Within r²SCAN+rVV10, the etch step (*O)SiF3 + H2O(g) → *OH + SiF3(OH)(g) (H2O breaking the last Si-O back bond; once the site has reacted with 3 HF) on dehydroxylated α-quartz SiO<sub>2</sub>(0001) with siloxane bridges (simulation box with 1.44 nm² in-plane area) is found to have a μ<sub>⊥</sub>(TS) − μ<sub>⊥</sub>(initial surface) per cell, positive toward the vacuum of -0.03 e Å and a change in supercell dipole along the outward surface normal, from the pre-reaction surface to the post-reaction surface free of gaseous products of 0.16 e Å.
Within r²SCAN+rVV10, the etch step *AlF2 + HF(g) → *AlF2-F + H (on 1 O), where F is shared with Al (HF splitting its H-F bond; once the site has reacted with 2 HF) on clean alpha-Al<sub>2</sub>O<sub>3</sub> (1-102) (simulation box with 1.22 nm² in-plane area) (remark: the saddle covers only a later part of the step) is found to have a μ<sub>⊥</sub>(TS) − μ<sub>⊥</sub>(initial surface) per cell, positive toward the vacuum of -0.20 e Å.
The etch step (*Ge)2(*GeH)Ge• + COF2(g) → (*Ge)2(*GeH)GeF + COF(g) (the dangling bond taking F from COF2) on Ge(100)-(2×1):H with one H per dimer atom (simulation box with 1.28 nm² in-plane area) was studied in r²SCAN+rVV10, where its μ<sub>⊥</sub>(TS) − μ<sub>⊥</sub>(initial surface) per cell, positive toward the vacuum equals -0.19 e Å, its TS Hirshfeld charge (reacting Ge atom) equals 0.11 e, its TS Hirshfeld charge (reacting C atom) equals 0.22 e, its TS Hirshfeld charge (reacting F atom) equals -0.11 e and its change in supercell dipole along the outward surface normal, from the pre-reaction surface to the post-reaction surface free of gaseous products equals -0.20 e Å.
The etch step (*N)2(*NH)GaBr → the surface without it + GaBr(g) (GaBr leaving; once the site has reacted with 1 HBr) on bare (10-10)-oriented GaN substrate (simulation box with 0.99 nm² in-plane area) was studied in r²SCAN+rVV10 (remark: it's only for a move to another site; the saddle covers only part of the step; the saddle may be that of another motion), where its μ<sub>⊥</sub>(TS) − μ<sub>⊥</sub>(initial surface) per cell, positive toward the vacuum equals 0.38 e Å.
Within r²SCAN+rVV10, the reaction SiH3(NiPr2) → SiH3* + NiPr2* (dissociative adsorption) on bare Si(100), with buckled dimers (p(2×2)) (1.18 nm² cell) (remark: the path was followed in a higher electronic state) is found to have a Δμ<sub>z</sub> (outward), adsorbed-product state minus pre-step surface of 0.40 e Å.
The etch step (*N)2SiF2 + H(g) → (*N)SiF2• + *NH (H• breaking the Si-N back bond, from the N side; once the site has reacted with 1 HF) on amorphous Si<sub>3</sub>N<sub>4</sub> with surface concentrations [F] = 4.3 nm⁻² and [NH] = 4.3 nm⁻² (initial bond lengths of one Si at the site: Si–F 1.58, 1.58 Å and Si–N 1.72, 1.74 Å, 1.74 Å bond cleaved, 1.16 nm² cell) was studied in r²SCAN+rVV10 (remark: its edge-sharing tetrahedra may be unusually reactive; one patch of a glass that a learned potential made; one site of one small amorphous model; the surface is metastable, as it has a lower form), where its outward dipole moment of the cell with the products adsorbed, relative to the unreacted surface equals 0.05 e Å.
The etch step (*Ge)2(*GeF)SiF + F2(g) → (*Ge)(*GeF)SiF2 + *GeF (F2 breaking the Si-Ge back bond) on Si<sub>0.5</sub>Ge<sub>0.5</sub>(100)(2×1) with two F per dimer (one on each atom) (Si site with initial bond lengths Si-F 1.59 Å and Si-Ge 2.38, 2.38, 2.46 Å, breaking the 2.38 Å bond, 1.22 nm² cell) was studied in r²SCAN+rVV10 (remark: one random arrangement of the alloy), where its change in supercell dipole along the outward surface normal, from the pre-reaction surface to the post-reaction surface free of gaseous products equals -0.06 e Å.